Calculated properties

compound & theory & remark & hopping diffusion barrier in the easiest direction [eV] & barrier for exchange with a surface atom [eV] \\
\hline
Ru monomer on Cu(100) with a quarter of the first-layer atoms replaced by Pt & RPBE & not checked against measurements; a lower route may have been missed; the adatom is metastable, as it's lower once it enters or rearranges the surface; the added element's arrangement is assumed & 0.817 & 0.687 \\